Computed values

Crystal & Space group & Case & Method & Remark & Result & experimental value \\
\hline
Ba2SiS4 & Ama2 & Ge substituting for Si, 1 in 4 & BLYP & doubtful: it includes the strain energy of another functional's geometry & substitution energy 1.13 eV & - \\
VWC₂ (vanadium tungsten carbide) & Imm2, No. 44 & - & GGA-PBEsol & - & density of states within about 0.4 eV of the Fermi level 0.661 states/eV per atom; energy of mixing from VC and WC in the P-6m2 structure 5.795 meV/atom & - \\
CsH (cesium hydride) & P6₃/mmc, No. 194 & (10-10)-oriented surface, 18.6 Å thick & SCAN+rVV10 & doubtful & calculated smallest direct gap 2.030 eV & CsH (Fm-3m): band gap = 4.4 eV (at zero pressure) \\
Ni₄CuAl₃ intermetallic & P4/mmm, No. 123 & V(Cu)⁰, 32-atom host supercell, chemical potentials taken from the elemental phases & HSE06 hybrid DFT & doubtful: it includes the strain energy of another functional's geometry & defect formation energy 1.28 eV & - \\
Co₃Cu₂ intermetallic & Cm, No. 8 & V(Co)⁰ (site 6 of 6), Cu-rich limit, 30-atom supercell & PET-OMat-S (machine-learned potential) & - & defect formation energy 1.50 eV & - \\
ScZrN₂ (scandium zirconium nitride) & P4/mmm, No. 123 & - & HSE06 hybrid DFT & - & calculated band gap 0.00 eV & - \\
La₄Y₄Sc intermetallic & I4/mmm, No. 139 & - & vdW-DF & without LO-TO splitting & top optical phonon 139 cm-1 & - \\
NiCu₃Al₆ intermetallic & P3m1, No. 156 & (11-20)-oriented surface, 4.1 Å thick & r2SCAN meta-GGA & - & work function 4.66 eV & - \\
CsTaAsPO₈ & Cm, No. 8 & - & mTASK & doubtful & mean electron mass 1.66 m_e & - \\
Ca2Cu4GaSi3 & P-4m2 & neutral Ca-on-Cu antisite (site 1 of 3), 30-atom cell, from the pure elements & r2SCAN meta-GGA & doubtful & defect formation energy 2.09 eV & - \\
B₄C & Cm, No. 8 & As(C) (site 1 of 3), 1/12 substitution & r2SCAN meta-GGA & - & lattice constant a 8.803 Å; lattice constant b 5.628 Å; lattice constant c 5.186 Å; mean distance from the doped site to its 6 nearest neighbours 2.032 Å; change in volume per atom 3.176 % & - \\
In₇GaP₇Sb & Cm, No. 8 & V(P)⁰ (site 4 of 7), 32-atom host supercell, chemical potentials taken from the elemental phases & MS-PBEl & doubtful: it includes the strain energy of another functional's geometry & defect formation energy 1.98 eV & - \\
SnGe & P21 & - & HSE06 hybrid DFT & - & energy of formation 0.15 eV/atom & - \\
Sr₃ZnIn intermetallic & Cmcm, No. 63 & - & vdW-DF & doubtful: it includes the strain energy of another functional's geometry & energy of formation -0.36 eV/atom & - \\
Ti₅GeSi₂ & Fmmm, No. 69 & Nᵢ⁰, supercell size: 32 atoms & r2SCAN+SOC & - & density of states within about 0.4 eV of the Fermi level 0.871 states/eV per atom & - \\
La₃Ni₂Au₂ intermetallic & P-1, No. 2 & - & MACE-MPA-0 (machine-learned potential) & - & volume 24.5 Å³/atom & - \\
W6Ag & R-3 & (11-20) surface, 11.9 Å film & HSE06 hybrid DFT & - & work function 4.44 eV & - \\
Ti3NbCo4Cu2 & Amm2 & - & PET-OMat-S (machine-learned potential) & - & shear modulus (Hill average) 51.81 GPa; Young's modulus (Hill average) 140.2 GPa; highest zone-centre vibration of the computed cell 289.9 cm⁻¹; Poisson's ratio (Hill average) 0.353; longitudinal speed of sound in a polycrystal 5.562 km/s; transverse speed of sound in a polycrystal 2.654 km/s & - \\
SnGeBi₄Te₈ & - & Pb(Bi) (site 2 of 2) in a sheet, 1/8 substitution & HSE06 hybrid DFT & doubtful: it includes the strain energy of another functional's geometry & substitution energy 0.10 eV & - \\
Ir7Zn & Fm-3m & neutral C interstitial, 32-atom cell, Ir-rich & r2SCAN meta-GGA & doubtful & defect formation energy 1.52 eV & - \\
Fe2Co5Si & Pbam & (100) surface, 12.0 Å film & r2SCAN+rVV10 & - & density of states within about 0.2 eV of the Fermi level 0.580 states/eV per atom; spin polarisation near the Fermi level -41.61 %; largest spin moment on one atom 3.222 μB & - \\
Sn₃Ge₃Si₈ & R3m, No. 160 & V(Ge)⁰ (site 2 of 3), 42-atom host supercell, chemical potentials taken from the elemental phases & HSE06 hybrid DFT & doubtful: it includes the strain energy of another functional's geometry & defect formation energy 2.21 eV & - \\
InGa3Se3S & - & sheet & HSE06 hybrid DFT & doubtful & ionization energy 6.50 eV & - \\
SrMg₂Ir₂ intermetallic & I4/mmm, No. 139 & (100)-oriented surface, 10.9 Å thick & GGA-PBEsol & - & work function 3.82 eV & - \\
MnCu₂Zn₆ intermetallic & C2/m, No. 12 & - & HSE06 hybrid DFT & not the ground state & density of states within about 0.2 eV of the Fermi level 0.249 states/eV per atom; spin polarisation near the Fermi level -24.76 %; largest spin moment on one atom 4.100 μB & - \\
(001)-oriented epsilon-Cu₃Sn surface & Pmmn, No. 59 & 4.8 Å thick & GGA-PBEsol & doubtful & density of states within about 0.2 eV of the Fermi level 0.342 states/eV per atom & - \\
La2NiTiO6 & P21/c & (010) surface, 11.1 Å film & WC & doubtful: it includes the strain energy of another functional's geometry & surface energy 1.32 J/m2 & - \\
IrCo₅Al₂ intermetallic & Amm2, No. 38 & Pd(Ir), 1/4 substitution & GGA-PBEsol & - & density of states within about 0.4 eV of the Fermi level 1.255 states/eV per atom; spin polarisation near the Fermi level -60.16 %; net spin moment of the cell 27.36 μB; largest spin moment on one atom 1.415 μB & - \\
V₂CoGa intermetallic & P4/mmm, No. 123 & Ru(Co), 1/8 substitution & r2SCAN+rVV10 & - & density of states within about 0.4 eV of the Fermi level 0.755 states/eV per atom; spin polarisation near the Fermi level 11.62 %; net spin moment of the cell 12.26 μB; largest spin moment on one atom 1.609 μB & - \\
ZnWO4 & P2/c & La substituting for W, 1 in 4 & HSE06 hybrid DFT & doubtful: the k-mesh, or the interpolation on it, may be too coarse & calculated gap between filled and empty levels 0.268 eV & - \\
K₂CuIrH₆ (potassium copper iridium hydride) & P-3m1, No. 164 & (11-20)-oriented surface, 5.6 Å thick & DFT-LDA & - & surface energy 0.38 J/m2 & - \\
FePd₂Au intermetallic & P4/mmm, No. 123 & (110)-oriented surface, 7.8 Å thick & vdW-DF-cx & - & density of states within about 0.2 eV of the Fermi level 0.748 states/eV per atom; spin polarisation near the Fermi level -62.78 %; largest spin moment on one atom 3.154 μB & - \\